Simulation summary

compound; space group; system; observed; method; remark; result
(100)-oriented anti-K2NiF4-type Ca4Bi2O surface; -; 7.0 Å slab; -; DFT (PBEsol); -; surface energy σ 0.95 J/m2
(10-10)-oriented δ′-niobium nitride surface; -; 5.2 Å slab; -; MACE-MPA-0 (machine-learned potential); -; surface energy σ 1.82 J/m2
Ba2SeS3; P1, no. 1; -; -; DFT (PBE); -; "hole conductivity effective mass (directional harmonic mean) 1.316 m0; VRH shear modulus G 13.23 GPa; modulus of elasticity (Hill average) 35.10 GPa; frequency of the highest optical mode at Γ in the computed cell 454.5 cm^-1; ΔE_mix vs. C2/c BaS2 and C2/c BaSe2 10.44 meV per atom; νH 0.326"
(001)-oriented tetragonal tungsten disilicide surface; I4/mmm, no. 139; 15.6 Å slab; -; DFT (PBEsol); -; surface energy σ 2.82 J/m2
(110)-oriented Mg2SO surface; P4/mmm, no. 123; 19.4 Å slab; -; LAK; -; ionization potential 5.86 eV
TaVWSi6; I4mm; -; -; MACE-MPA-0 (machine-learned potential); -; atomic volume 13.6 A^3/atom
rutile TiO2; P42/mnm; V substituting for Ti, 1 in 8; -; DFT (PBEsol); doubtful; energy of substitution 2.37 eV
Si2CGe; P3m1; neutral Ge vacancy (site 2 of 3), 36-atom cell; -; DFT (PBEsol); -; "average nearest-neighbor outward relaxation at the defect site -0.563 Å; largest displacement of a host atom 1.628 Å"
Al4Te2SeS; -; 2D sheet; -; DFT (PBEsol); -; ionization potential 5.62 eV
InAl3AsPSb2; Pmm2, no. 25; -; -; PET-MAD-S 1.6 (machine-learned potential); -; "VRH shear modulus G 30.42 GPa; modulus of elasticity (Hill average) 77.62 GPa; frequency of the highest optical mode at Γ in the computed cell 383.2 cm^-1; ΔE_mix vs. Pmm2 InAl3As2Sb2 and Pmm2 InAl3P2Sb2 -0.390 meV per atom; νH 0.276; calculated Vickers hardness (empirical relation) 4.594 GPa"
(100)-oriented barium metatantalate surface; Pbam, no. 55; 9.1 Å slab; -; DFT (PBE); -; electron affinity χ 2.93 eV
WMo2Se6; Cm; sheet, 2 layers; -; DFT-LDA; doubtful; electron affinity χ 4.15 eV
IrCu5; C2/m; -; -; DFT (PBEsol); -; "lattice parameter a 13.22 Å; b-axis lattice constant 2.588 Å; lattice parameter c 4.414 Å; mass density 11.84 g/cm3; average distance from each atom to its closest neighbor 2.518 Å; β angle of the conventional unit cell 108.7 deg"
Sn4SiGe3; P3m1, no. 156; In at the Sn position (InSn) (next to 3 Ge and 1 Sn), 25% In-doped, at a (0001) biaxial strain of +3% (ordered structure's axes); -; RPBE+D3; -; mean density of states in a window of roughly ±0.4 eV centred on EF 0.300 states/eV per atom
(100)-oriented CoNiB2 surface; Pmn2_1, no. 31; 7.4 Å slab; -; MACE-MPA-0 (machine-learned potential); -; surface energy σ 2.62 J/m2
HfTa2Mo2WC6; Pm, no. 6; -; -; DFT (PBEsol); -; "average distance d_avg from Mo to the 6 nearest atoms 2.204 Å; average distance d_avg from W to the 6 nearest atoms 2.192 Å"
HfZr2Ti5N4; Amm2; -; -; DFT (PBE); -; mean density of states in a window of roughly ±0.4 eV centred on EF 0.519 states/eV per atom
(100)-oriented Pb5Se3Te2 surface; C2/m, no. 12; 12.9 Å slab; -; HSE06 hybrid DFT; -; ionization potential 5.04 eV
ZrCo2; Fd-3m, no. 227; Mo at the Co position (MoCo), 25% Mo-doped; -; DFT (PBEsol); -; mean density of states in a window of roughly ±0.4 eV centred on EF 1.085 states/eV per atom
Mg2Zn3O5; R3m; -; -; MACE-MPA-0 (machine-learned potential); -; bulk modulus K 124 GPa
omega-Zr; P6/mmm; (0001) surface, 11.4 Å film; -; r2SCAN meta-GGA; -; "average distance from each atom to its closest neighbor 2.990 Å; slab thickness d between the centres of the outermost atoms 9.122 Å; minimum interatomic distance 2.909 Å"
Pt10In2AsP; Pmmm, no. 47; -; -; PET-OMat-S (machine-learned potential); -; bulk modulus K 191 GPa
(100)-oriented t-zirconia surface; -; 14.3 Å slab; bulk ZrO2 (tetragonal, P42/nmc): band gap = 5.8 eV; DFT (PBE); doubtful: the cells may differ in a second way, such as a distortion that only some of them made, so their differences needn't come from the stated change; calculated band gap Eg 3.53 eV
(100)-oriented Nb3V surface; Pmma, no. 51; 4.8 Å slab; -; DFT (PBE); -; mean density of states in a window of roughly ±0.2 eV centred on EF 0.925 states/eV per atom